DFT results

rev-vdW-DF2 run on the reaction Ru(dmbd)(CO)3* → Ru(CH3C(CH)C(CH2)CH3)(CO)3* + H* on Ru(0001) precovered with 7.5 H per nm², 1.59 nm² cell, dmbd: 2,3-dimethylbutadiene (remark: this method missed its lab check on clean surfaces' barriers; DFT didn't follow the whole path) finished: E_TS relative to the gas-phase reactant = -3.03 eV, difference in gas-referenced transition-state energy between the covered and clean surfaces (covered − clean) = 0.46 eV